PBE0@PBE gives the (11-20) facet of hexagonal LiBC (lithium borocarbide) in P6_3/mmc (film thickness 4.1 Å) a theoretical Eg (direct) of 1.695 eV.

DFT-PBEsol gives monoclinic ordered In0.8Al0.2As0.4Sb0.6 in Cm (remark: without LO-TO splitting) a highest phonon wavenumber at q = 0 (without LO–TO splitting) of 330 cm⁻¹.